Calculated properties

When orthorhombic NbI2Br2 [No. 71] is calculated with r2SCAN+rVV10, the total magnetic moment per atom is 0.00 μB/atom. We ran DFT-HSE06 on tetragonal LiHfBiO [No. 129] and found that its total magnetic moment per atom is 0.00 μB/atom. When triclinic CuNi2TeO6 [No. 2] is calculated with DFT-r2SCAN, the total magnetic moment per atom is 0.00 μB/atom. We ran DFT-r2SCAN on trigonal Mg6CdPb3 [No. 164] and found that its total magnetic moment per atom is 0.00 μB/atom. We ran DFT-PBE on orthorhombic BaU2Po6 [No. 71] and found that its total magnetic moment per atom is 0.00 μB/atom. We ran r2SCAN+rVV10 on orthorhombic B2O3 [No. 63] and found that its total magnetic moment per atom is 0.00 μB/atom. When triclinic CsMoF6 [No. 2] is calculated with r2SCAN+U (remark: the magnetic order is undecided), the total magnetic moment per atom is 0.12 μB/atom. We ran HSE06+D3 on orthorhombic TlNO2 [No. 38] and found that its total magnetic moment per atom is 0.00 μB/atom. We ran r2SCAN+rVV10 on tetragonal NaBa2AsTe [No. 129] and found that its total magnetic moment per atom is 0.00 μB/atom. When cubic Lu2ZnS4 [No. 227] is calculated with r2SCAN+rVV10, the total magnetic moment per atom is 0.00 μB/atom. We ran r2SCAN+D4 on trigonal Mo3SbTe5 [No. 164] and found that its total magnetic moment per atom is 0.00 μB/atom. When cubic PdAlSn [No. 216] is calculated with DFT-r2SCAN, the total magnetic moment per atom is 0.00 μB/atom. When cubic Rb2TlAlF6 [No. 216] is calculated with DFT-HSE06, the total magnetic moment per atom is 0.00 μB/atom. When cubic GaTa4Te4Se4 [No. 216] is calculated with DFT-PBE, the total magnetic moment per atom is 0.03 μB/atom. When monoclinic CrO2 [No. 12] is calculated with r2SCAN+U, the total magnetic moment per atom is 0.67 μB/atom. In experiments on CrO2 (P42/mnm), the saturation moment per atom is 0.677 μB (0 K). We ran r2SCAN+U+rVV10 on orthorhombic BaMnO(BO3) [No. 62] (remark: the magnetic order is undecided) and found that its total magnetic moment per atom is 0.57 μB/atom.